{"formula": "Ag1 K1 P1 Rb1", "sg": "P21/m, no. 11", "case": "neutral v_{K}, 32-atom supercell", "xc": "DFT-HSE06", "remark": "doubtful: the k-mesh, or the interpolation on it, may be too coarse", "computed width of the largest electronic gap close to EF [eV]": 1.499}
{"formula": "BaNiO3", "sg": "P63mc", "xc": "DFT-HSE06", "computed width of the largest electronic gap close to EF [eV]": 3.328, "computed highest occupied to lowest unoccupied eigenvalue gap [eV]": 3.328}
{"formula": "Ba2Pt6GaAs", "sg": "R-3m", "xc": "DFT-PBEsol", "frequency of the lowest Γ-point optical mode (negative values denote imaginary frequencies) [cm⁻¹]": 40.76}
{"formula": "S2 Se2 Ta1 W1", "sg": "R3m, no. 160", "xc": "DFT-HSE06", "DOS near EF (about ±0.4 eV) [states/eV per atom]": 0.302}
{"formula": "Hf3 N5 Ti1 V1", "sg": "R3m, no. 160", "case": "neutral Va_{V}, 40-atom supercell", "xc": "r²SCAN+D3(BJ)", "DOS near EF (about ±0.4 eV) [states/eV per atom]": 0.378}
{"formula": "Sc3PdO", "sg": "Cmcm", "case": "S substituting for O, 1 in 6", "xc": "DFT-r2SCAN", "a [angstrom]": 3.372, "b-axis length [angstrom]": 11.54, "length of lattice vector c [angstrom]": 8.797, "⟨d⟩ from the doped site to its 6 NNs [angstrom]": 2.470, "atomic volume change ΔΩ/Ω0 [%]": 3.528}
{"formula": "Au1 Br3 Rb4", "sg": "Cmmm, no. 65", "case": "neutral v_{Rb} (next to 1 Au and 5 Br), 32-atom supercell", "xc": "r²SCAN+D3(BJ)-ATM", "total spin moment per cell [μB]": 1, "maximum spin magnetic moment on a single atom [μB]": 0.311}
{"formula": "Ru3 Ta1", "sg": "Pm-3m, no. 221", "xc": "PBEsol+DMFT", "computed VBM–CBM gap [eV]": 0.00}